DFT results

Formula, Symmetry, System, Theory, Remark, Result
Si-N cleavage reaction in the SiN_x wet etch by aqueous H3PO4 (model cluster Si(OH)3-N(SiH3)2), -, "3 further explicit waters, etchant at 1 mol/L, associative path", PBE0-D3(BJ)/SMD//B3LYP-D4, this method missed its lab check, "Gibbs free energy of the reactant complex relative to the separated reactants at 25 °C 22.2 kJ mol⁻¹; first transition-state free energy referenced to the reactants at infinite separation (silicon–oxygen bond formation, 25 °C) 73.6 kJ mol⁻¹; ΔG(INT) vs. separated reactants (adduct, 25 °C) 32.7 kJ mol⁻¹; Gibbs free energy of TS2 (Si–N bond cleavage) relative to the separated reactants at 25 °C 34.3 kJ mol⁻¹; Gibbs free energy of the product complex relative to the separated reactants at 25 °C -7.8 kJ mol⁻¹"
ZnInGaO4, R3m, Ce on In's site, HSE06, a further charge may be stable; not checked against measurements, highest stable charge state 1 e; lowest stable charge state 0.00 e